Formula  System  Functional  Remark  Lower limit of log_10[R_uptake(W(110))/R_uptake(SiO2)] at 250 °C  Lower limit of log_10[R_uptake(W(110))/R_uptake(SiO2)] at 400 °C  Lower limit of log_10[R_uptake(W(110))/R_uptake(SiO2)] at 550 °C  Upper bound of log_10(r_W(110)/r_SiO2), r = uptake rate, at 250 °C  Upper bound of log_10(r_W(110)/r_SiO2), r = uptake rate, at 400 °C  Upper bound of log_10(r_W(110)/r_SiO2), r = uptake rate, at 550 °C
bare W(110) surface relative to amorphous SiO2 with 4.1 OH nm⁻²  initial uptake of WCl5 after the inhibitor acetylacetone (enol) (100 Pa; a full layer wherever it stays), precursor gas at 10 Pa  transition-state theory on rev-vdW-DF2//r2SCAN+rVV10 (no better than guessing on published processes)  this method missed its lab check on sticking probabilities; first steps on ideal surfaces, not a film's selectivity; one patch of a glass that a learned potential made; the limits are for a further step that takes 1 s or no time; the slab has a lower form; this approach missed its lab check on selectivity; uptake on W(110) is rough  -11.1  -11.7  -12.0  -8.5  -6.6  -5.4